gas-phase reaction ZrCp(NMe2)3 + HF → ZrF(NMe2)3 + CpH by ωB97M(2)//PBE0-D3(BJ) (remark: not checked against measurements; the barrier from the reactants' complex may be much higher) -> one-step enthalpic barrier at 298 K, measured from the isolated reactants 41.5 kJ/mol
the gas-phase reaction InH2(SH) → InH + H2S by ωB97M(2)//PBE0-D3(BJ) (remark: not checked against measurements) -> enthalpy of activation at 298 K (one step) 207.8 kJ/mol